Ta at the Σ5 (310)[001] symmetric tilt grain boundary in fcc Cu, substituting for Cu 1.1 Å from the boundary plane, one solute atom per 0.81 nm² by r²SCAN (remark: this method missed its lab check) -> segregation energy ΔE_seg from a bulk Cu substitutional site (negative if bound) 0.12 eV
Pd at the Cu/TiN coincidence phase boundary with (111) planes facing each other and N-terminated TiN, on the most strongly compressed Cu site, 0.66 nm²/solute, 4:3 matched surface cells, rotated 30°, TiN strained by -2.4%/-2.4% by r²SCAN (remark: not checked against measurements; an idealized interface, with no sites tried inside the TiN) -> segregation energy ΔE_seg from a bulk Cu substitutional site (negative if bound) 0.46 eV